Computed values

formula & space group & system & functional & remark & result \\
\hline
In₄AsP₃ & P4̄3m & Na interstitial, ordered alloy, chemical potentials referenced to the elemental phases & rev-vdW-DF2 with HSE06 band edges & a lower state may be missing; not checked against measurements & formation energy with Fermi level in mid gap 0.03 eV; most stable charge with Fermi level in mid gap 1 e \\
2H-MoTe₂ & - & Re dopant on a Mo site, using elemental reference phases for the atomic chemical potentials & r2SCAN+rVV10 with HSE06 band edges & not checked against measurements & formation energy with Fermi level in mid gap 1.17 eV; most stable charge with Fermi level in mid gap 1 e \\
beta-Si₃N₄ & P6₃/m & Ce dopant on a Si site, using elemental reference phases for the atomic chemical potentials & rev-vdW-DF2 with HSE06 band edges & not converged with the cell's size; not checked against measurements & formation energy with Fermi level in mid gap 3.23 eV; most stable charge with Fermi level in mid gap 0.00 e \\
ZrO2 & Pca21 & interstitial As, with the pure elements as reservoirs & rev-vdW-DF2 with HSE06 band edges & a lower state may be missing; not checked against measurements & formation energy with Fermi level in mid gap 5.82 eV; most stable charge with Fermi level in mid gap 3 e \\
MgO & - & Al dopant on a Mg site, using elemental reference phases for the atomic chemical potentials & rev-vdW-DF2 with HSE06 band edges & not checked against measurements & formation energy with Fermi level in mid gap -0.42 eV; most stable charge with Fermi level in mid gap 1 e \\
sapphire (Al₂O₃) & - & Cl dopant on an O site, using elemental reference phases for the atomic chemical potentials & r2SCAN with HSE06 band edges & not converged with the cell's size; not checked against measurements & formation energy with Fermi level in mid gap 6.24 eV; most stable charge with Fermi level in mid gap 1 e \\
WO3 & P21/c & Mo on W's site, with the pure elements as reservoirs & r2SCAN with HSE06 band edges & not checked against measurements & formation energy with Fermi level in mid gap 1.05 eV; most stable charge with Fermi level in mid gap 0.00 e \\
bixbyite In2O3 & Ia-3 & S on O's site, with the pure elements as reservoirs & r2SCAN with HSE06 band edges & not checked against measurements & formation energy with Fermi level in mid gap 2.94 eV; most stable charge with Fermi level in mid gap 2 e \\
wurtzite CdSe & P6₃mc & Ga dopant on a Cd site, using elemental reference phases for the atomic chemical potentials & HSE06 hybrid DFT & not checked against measurements & formation energy with Fermi level in mid gap -0.30 eV; most stable charge with Fermi level in mid gap 1 e; formation energy with Fermi level at valence band top (charge +1) -1.09 eV \\
rhombohedral Bi₂Te₃ & R3̄m & Ga dopant on a Bi site, using elemental reference phases for the atomic chemical potentials & rev-vdW-DF2 with HSE06 band edges & not checked against measurements & formation energy with Fermi level in mid gap 0.41 eV; most stable charge with Fermi level in mid gap 0.00 e \\
rutile SnO₂ & P4₂/mnm & Co interstitial, using elemental reference phases for the atomic chemical potentials & r2SCAN with HSE06 band edges & a lower state may be missing; an unsure finite-size correction; not checked against measurements & formation energy with Fermi level in mid gap -0.53 eV; most stable charge with Fermi level in mid gap 3 e \\
InAl7N8 & Cm & Au on Al's site, an ordered alloy, on the 4b site with 4 N neighbours at a mean 1.90 Å, with the pure elements as reservoirs & rev-vdW-DF2 with HSE06 band edges & not checked against measurements & formation energy with Fermi level in mid gap 7.50 eV; most stable charge with Fermi level in mid gap -1 e \\
2H-WSe₂ & - & Be dopant on a W site, using elemental reference phases for the atomic chemical potentials & HSE06 hybrid DFT & a lower state may be missing; a hybrid suits this metal reservoir poorly; not checked against measurements & formation energy with Fermi level in mid gap 3.83 eV; most stable charge with Fermi level in mid gap -1 e; formation energy with Fermi level at valence band top (charge -1) 4.58 eV; formation energy with Fermi level at valence band top (charge -2) 5.59 eV \\
rutile MgF₂ & - & Cu interstitial, using elemental reference phases for the atomic chemical potentials & HSE06 hybrid DFT & a lower state may be missing; not checked against measurements & formation energy with Fermi level in mid gap 3.03 eV; most stable charge with Fermi level in mid gap 1 e; formation energy with Fermi level at valence band top (charge +2) -5.32 eV; formation energy with Fermi level at valence band top (charge +1) -1.71 eV; formation energy with Fermi level at valence band top (charge -1) 14.09 eV \\
As₂Se₃ & C2/m & F dopant on a Se site, 4i Wyckoff site, 3 As neighbours, mean distance 2.64 Å, chemical potentials set to the elemental phases & r2SCAN+rVV10 with HSE06 band edges & not checked against measurements & formation energy with Fermi level in mid gap -2.15 eV; most stable charge with Fermi level in mid gap 1 e \\
ZnTe & - & Cu dopant on a Zn site, using elemental reference phases for the atomic chemical potentials & HSE06 hybrid DFT & not checked against measurements & formation energy with Fermi level in mid gap 0.55 eV; most stable charge with Fermi level in mid gap -1 e; formation energy with Fermi level at valence band top (charge 0) 1.44 eV; formation energy with Fermi level at valence band top (charge -1) 1.71 eV \\
GaAl₇N₈ & Cm & C interstitial, ordered alloy, chemical potentials referenced to the elemental phases & r2SCAN with HSE06 band edges & a lower state may be missing; not checked against measurements & formation energy with Fermi level in mid gap 6.34 eV; most stable charge with Fermi level in mid gap 1 e \\
HfO2 & Pca21 & interstitial Ru, with the pure elements as reservoirs & HSE06 hybrid DFT & a lower state may be missing; a hybrid suits this metal reservoir poorly; not checked against measurements & formation energy with Fermi level in mid gap 4.64 eV; most stable charge with Fermi level in mid gap 2 e; formation energy with Fermi level at valence band top (charge +4) -3.98 eV; formation energy with Fermi level at valence band top (charge +3) -3.18 eV; formation energy with Fermi level at valence band top (charge +2) -1.43 eV; formation energy with Fermi level at valence band top (charge +1) 2.22 eV \\
GaP & - & W interstitial, using elemental reference phases for the atomic chemical potentials & HSE06 hybrid DFT & a lower state may be missing; a hybrid suits this metal reservoir poorly; not checked against measurements & formation energy with Fermi level in mid gap 5.02 eV; most stable charge with Fermi level in mid gap 0.00 e; formation energy with Fermi level at valence band top (charge +2) 3.36 eV; formation energy with Fermi level at valence band top (charge +1) 3.92 eV; formation energy with Fermi level at valence band top (charge 0) 5.02 eV \\
sinoite (Si₂ON₂) & - & Ru dopant on a Si site, using elemental reference phases for the atomic chemical potentials & r2SCAN with HSE06 band edges & not converged with the cell's size; not checked against measurements & formation energy with Fermi level in mid gap 7.01 eV; most stable charge with Fermi level in mid gap 0.00 e \\
3C-SiC & F4̄3m & Co dopant on a C site, using elemental reference phases for the atomic chemical potentials & rev-vdW-DF2 with HSE06 band edges & not checked against measurements & formation energy with Fermi level in mid gap 3.61 eV; most stable charge with Fermi level in mid gap 1 e \\
GaSb & - & C dopant on a Ga site, using elemental reference phases for the atomic chemical potentials & rev-vdW-DF2 with HSE06 band edges & an unsure finite-size correction; a lower state may be missing; not checked against measurements & formation energy with Fermi level in mid gap 3.98 eV; most stable charge with Fermi level in mid gap 0.00 e \\
ζ-Nb₂O₅ & - & W dopant on a Nb site, using elemental reference phases for the atomic chemical potentials & HSE06 hybrid DFT & a lower state may be missing; a hybrid suits this metal reservoir poorly; not checked against measurements & formation energy with Fermi level in mid gap 1.31 eV; most stable charge with Fermi level in mid gap 1 e; formation energy with Fermi level at valence band top (charge +1) -0.77 eV; formation energy with Fermi level at valence band top (charge 0) 2.85 eV; formation energy with Fermi level at valence band top (charge -1) 6.92 eV \\
HfZrO4 & P21 & interstitial Zn, an ordered alloy, with the pure elements as reservoirs & rev-vdW-DF2 with HSE06 band edges & a lower state may be missing; not checked against measurements & formation energy with Fermi level in mid gap 3.15 eV; most stable charge with Fermi level in mid gap 2 e \\